Task: estimate the GGA-PBEsol result for Sr2Sc2O5 [C2/m].
Answer: lowest optical phonon at the zone centre (negative if imaginary) 100.6 cm⁻¹

Q: What does MACE-MPA-0 (machine-learned potential) give for the silver copper chloride Ag$_{3}$CuCl$_{4}$ [No. 121] (+3.6% isotropic strain within the (100) plane)?
A: The lowest optical phonon at the zone centre (negative if imaginary) is 29.43 cm⁻¹.

Task: estimate the HSE result for the Sr-Y-Pt-Ga compound SrYPtGa [No. 38].
Answer: lowest optical phonon at the zone centre (negative if imaginary) 80.63 cm⁻¹

Q: What does HSE give for CsAcSeTe [No. 160]?
A: The lowest optical phonon at the zone centre (negative if imaginary) is 45.89 cm⁻¹.

Q: What does PET-OMat-S (machine-learned potential) give for rubidium hexafluorobromate (RbBrF$_{6}$) [No. 166] (+3% isotropic strain within the (10$\bar{1}$0) plane)?
A: The lowest optical phonon at the zone centre (negative if imaginary) is -58.71 cm⁻¹.

Q: What does r²SCAN give for the sodium iron sulfide NaFeS$_{3}$ [No. 148] (+2% equibiaxial strain in (0001), other strain components zero)?
A: The lowest optical phonon at the zone centre (negative if imaginary) is 78.26 cm⁻¹.

Task: estimate the MACE-MPA-0 (machine-learned potential) result for the gold aluminum gallium oxide Au$_{3}$AlGa$_{2}$O$_{6}$ [No. 12].
Answer: lowest optical phonon at the zone centre (negative if imaginary) 76.10 cm⁻¹

Q: What does r²SCAN give for Y$_{2}$VPO$_{8}$ [No. 119]?
A: The lowest optical phonon at the zone centre (negative if imaginary) is 98.41 cm⁻¹, the mean lattice thermal conductivity at 300 K is 9.101 W/(m K), the lattice thermal conductivity across the c axis at 300 K is 7.867 W/(m K), the lattice thermal conductivity along the c axis at 300 K is 11.57 W/(m K) and the mean lattice thermal conductivity at 300 K with a single isotope of each element is 9.112 W/(m K).

Q: What does HSE give for InGa3P2As2 [P3m1] (at 1 GPa)?
A: The lowest optical phonon at the zone centre (negative if imaginary) is 49.07 cm⁻¹.

Q: What does HSE06+D3(BJ) give for 1T-vanadium disulfide [No. 164] (under uniaxial strain of +2.4% in the [11$\bar{2}$0] direction, other dimensions fixed)?
A: The lowest optical phonon at the zone centre (negative if imaginary) is 192.2 cm⁻¹.

Task: estimate the HSE result for Ti3S [R-3c].
Answer: lowest optical phonon at the zone centre (negative if imaginary) -38.79 cm⁻¹

Task: estimate the HSE result for IrN2 [P21/c] (-0.75% uniaxial strain along [100]).
Answer: lowest optical phonon at the zone centre (negative if imaginary) 184.7 cm⁻¹